{"compound": "Ru substituting for Sc at the coincidence interface of Al3Sc(111) with Ti-terminated TiN(111)", "system": "0.87 nm² of interface per solute atom, surface cell ratio 1:4, relative rotation 0°, residual TiN strain -3.4% / -3.4%", "method": "r2SCAN meta-GGA", "remark": "not checked against measurements; an idealized interface, with no sites tried inside the TiN", "segregation energy at the most stable site, relative to a substitutional site in bulk Al3Sc (negative = favorable segregation) [eV]": -1.36}
{"compound": "Mg substituting for Sc at the Σ11 (113)[1-10] symmetric tilt grain boundary in L12 Al3Sc", "system": "substituting on the most open Sc site, one solute atom per 1.11 nm²", "method": "r2SCAN meta-GGA", "remark": "not checked against measurements", "segregation energy from substitutional solution in the Al3Sc bulk (negative when the solute is bound) [eV]": -0.16}